Computed values

HSE06 run on BaMnS2O8 (space group P321), neutral V_O defect (3-fold site), supercell size: 36 atoms (remark: doubtful: the cells may differ in a second way, such as a distortion that only some of them made, so their differences needn't come from the stated change) finished: calculated largest Eg near the Fermi energy = 5.861 eV, calculated E_gap (HOMO-LUMO) = 5.861 eV
vdW-DF-C09 run on LiCrBr4 (space group P2/m), sheet, 2 layers finished: E_vac − E_VBM = 5.97 eV